Calculated properties

wurtzite zinc(II) oxide, Pb_Zn, uncharged
functional: DFT-PBEsol
minimum principal value of the onsite force-constant tensor Φ_ii of the lead atom: 11.6 eV/Å²
middle eigenvalue of the on-site force-constant matrix of Pb: 11.8 eV/Å²
on-site force constant of Pb along the stiffest direction: 11.8 eV/Å²